Calculated properties

When CuZnAs (P63mc) is calculated with HSE06 (remark: without LO-TO splitting), the top optical phonon is 231 cm-1.